First-principles data

MoSeTe (P-6m2) was studied in rev-vdW-DF2, where its unit-cell parameter a equals 3.415 Å, its lattice parameter c equals 13.54 Å, its calculated density equals 7.346 g/cm³ and its average nearest-neighbour interatomic distance equals 2.638 Å.
Within DFT (PBEsol), CoCu3 (R-3m) is found to have a unit-cell parameter a of 2.489 Å, a lattice parameter c of 24.80 Å, a calculated density of 9.347 g/cm³ and an average nearest-neighbour interatomic distance of 2.489 Å.
YNi4B (P6/mmm) was studied in r2SCAN meta-GGA, where its unit-cell parameter a equals 4.950 Å, its lattice parameter c equals 6.883 Å, its calculated density equals 7.607 g/cm³, its average nearest-neighbour interatomic distance equals 2.236 Å, its minimum first-shell distance around B equals 2.023 Å and its longest B bond length in the first coordination shell equals 2.023 Å.
Within DFT (PBE), Na5AuO2S (P4/mmm) (-2.4% (001) biaxial strain) is found to have a unit-cell parameter a of 4.481 Å, a lattice parameter c of 8.661 Å, a calculated density of 3.589 g/cm³, an average nearest-neighbour interatomic distance of 2.269 Å, a minimum first-shell distance around S of 3.008 Å and a longest S bond length in the first coordination shell of 3.169 Å.
Within DFT (PBE), CoNiGeSi (Pmn21) (-1.5% uniaxial strain parallel to [100]) is found to have a unit-cell parameter a of 3.203 Å, a unit cell dimension b of 5.357 Å, a lattice parameter c of 5.903 Å, a calculated density of 7.159 g/cm³, an average nearest-neighbour interatomic distance of 2.307 Å and a minimum first-shell distance around Si of 2.261 Å.
Measurements on unstrained Cu2ZnSnSe4 (stannite, I-42m) find a = 5.681, c = 11.34 Å (300 K) and a density of 5.67 g/cm³ (298 K). CZTSe (I-42m) (-0.8% (001) biaxial strain) was studied in DFT (PBEsol), where its unit-cell parameter a equals 5.620 Å, its lattice parameter c equals 11.45 Å, its calculated density equals 5.761 g/cm³, its average nearest-neighbour interatomic distance equals 2.417 Å, its minimum first-shell distance around Se equals 2.383 Å and its longest Se bond length in the first coordination shell equals 2.586 Å.
Within DFT (PBE), W2MoSi4Ge2 (C2) (-1.2% (001) biaxial strain) is found to have a unit-cell parameter a of 4.628 Å, a unit cell dimension b of 8.054 Å, a lattice parameter c of 6.756 Å, a calculated density of 9.513 g/cm³, an average nearest-neighbour interatomic distance of 2.595 Å and a minimum first-shell distance around W of 2.603 Å.
SnSi4C3Ge2 (P3m1) was studied in DFT (PBEsol), where its unit-cell parameter a equals 3.119 Å, its lattice parameter c equals 17.15 Å and its calculated density equals 4.739 g/cm³.
Within PBE+D3(BJ), HfSn3S2Se6 (P3m1) (+0.8% (0001) biaxial strain) is found to have a unit-cell parameter a of 3.800 Å, a lattice parameter c of 23.81 Å, a calculated density of 5.980 g/cm³, an average nearest-neighbour interatomic distance of 2.676 Å, a minimum first-shell distance around Sn of 2.625 Å and a longest Sn bond length in the first coordination shell of 2.720 Å.
Ta2CrC3 (Immm) (-2% (001) biaxial strain) was studied in DFT (PBEsol), where its unit-cell parameter a equals 3.035 Å, its unit cell dimension b equals 4.283 Å, its lattice parameter c equals 9.292 Å, its calculated density equals 12.37 g/cm³, its average nearest-neighbour interatomic distance equals 2.136 Å and its minimum first-shell distance around Ta equals 2.142 Å.
Within DFT (PBEsol), Bi2InGaO6 (P-6m2) (at 6 GPa) is found to have a unit-cell parameter a of 3.627 Å, a lattice parameter c of 12.13 Å, a calculated density of 8.390 g/cm³ and an average nearest-neighbour interatomic distance of 2.067 Å.
Within DFT (PBEsol), Bi2RuFeO6 (R3) is found to have a unit-cell parameter a of 5.618 Å, a lattice parameter c of 13.29 Å, a calculated density of 9.199 g/cm³, an average nearest-neighbour interatomic distance of 2.069 Å, a minimum first-shell distance around Fe of 1.973 Å and a longest Fe bond length in the first coordination shell of 2.104 Å.